Computed values

[r2SCAN+rVV10] C15H12CrN2O2S2 (space group P-1, no. 2): carbon 2p occupation number per atom = 2.7, centroid of the occupied C 2p PDOS (E_VBM = 0) = -5.17 eV, oxygen 2p occupation number per atom = 4.5, centroid of the occupied O 2p PDOS (E_VBM = 0) = -6.11 eV, sulfur 3p occupation number per atom = 3.5, centroid of the occupied S 3p PDOS (E_VBM = 0) = -4.70 eV
[DFT-HSE06] SnFe2Cl6 (space group C2/m, no. 12): magnitude of the largest Fe magnetic moment within atomic spheres = 3.62 μB